First-principles data

formula  space group  functional  result
SnTe3O8  Ia-3  r2SCAN  principal component of the electric field gradient at the tin site -0.194 ×10²¹ V/m²; asymmetry parameter η of the Sn EFG tensor 0.00; principal component of the electric field gradient at the tellurium site -51.3 ×10²¹ V/m²; asymmetry parameter η of the Te EFG tensor 0.51
BaIn2Ge  Cmcm  r2SCAN  imaginary part of the interband dielectric function at 3 eV 13; imaginary part of the interband dielectric function at 5 eV 5.8
CaYAuSi3  Fmmm  r2SCAN  V/N 20.3 A^3/atom
C16H12BrNO3  P-1  r2SCAN+rVV10 shifted to the HSE06 gap  n∞ 1.81; electronic part of the relative permittivity (εel) 3.29; n(589 nm) 1.87; Δn(λ → ∞) 0.232; refractive-index anisotropy at 589 nm 0.271; V-number 18
Ca4Rh7Sb6  Im-3m  r2SCAN  incompressibility 108 GPa
Ca2Pd2Zn3  C2/m  r2SCAN  plasma energy ħω_p 4.95 eV; √⟨v_F²⟩ 6.37 ×10⁵ m/s; resistivity–mean free path product (ρλ) 13.9 ×10⁻¹⁶ Ω m²; minimum plasma frequency 4.16 eV; largest principal plasma frequency 5.31 eV; ρλ along the most favorable axis 12.4 ×10⁻¹⁶ Ω m²
ZrH2S  R3m  r2SCAN  effective mass of electrons in the (001) plane 0.39 m_0; electron effective mass along the c axis 2.6 m_0
CaCu3Co4O12  Im-3  r2SCAN+U  D(EF) 0.39 per eV per atom
C24H24N2O2  P-1  r2SCAN + SOC  SOC-corrected r2SCAN band gap 3.50 eV
LiYCdBr6  P-31c  r2SCAN+rVV10  CBM effective mass 0.72 m_0
MgCr2Ir3  P4/mmm  r2SCAN  formation energy from the elements -0.27 eV per atom
NaCu2AsS4  I-42m  r2SCAN shifted to the HSE06 gap  calculated absorption onset energy minus bandgap 0.07 eV; threshold energy for direct absorption of 10 per micrometer 2.31 eV; optical absorption coefficient for vertical transitions at a wavelength of 589 nm 2.6 per μm; η_max of an ideal 0.5 μm thick solar cell (direct transitions only) 21.3 %
Sc3Co2Sn4  C2/m  r2SCAN  calculated band gap in the presence of spin-orbit coupling 0.00 eV
CsKTiSe3  C2/m  r2SCAN+rVV10  minimum titanium–selenium bond distance d_min 2.32 Å; minimum potassium–selenium bond distance d_min 3.26 Å; minimum cesium–selenium bond distance d_min 3.61 Å
CoTe6O13  P-1  r2SCAN+U  dE_g/dP -1.6 meV/GPa; calculated band-gap deformation potential dE_g/d ln V 0.08 eV; calculated rate of change of the minimum vertical gap with the natural logarithm of volume 0.18 eV; log-log slope of magnetic moment versus volume 0.01; K 48.1 GPa
Au6Zn2In  C2/m  r2SCAN  absorption cross section per unit volume of a small sphere in water from 400 to 700 nm 17 μm²/μm³; absorption cross section per unit volume of a small sphere in water from 700 to 1350 nm 1.9 μm²/μm³